Computed values

formula & symmetry & theory & density of states within about 0.2 eV of the Fermi level [states/eV per atom] & Drude plasma energy (mean over directions) [eV] & Drude plasma energy (in the basal plane) [eV] & Drude plasma energy (along c) [eV] & resistivity times mean free path, ρλ (mean over directions) [10⁻¹⁶ Ω m²] & resistivity times mean free path, ρλ (in the basal plane) [10⁻¹⁶ Ω m²] \\
\hline
RuCuNiAl$_3$ & P3m1 & r2SCAN & 0.495 & 5.423 & 5.417 & 5.435 & 9.554 & 9.532 \\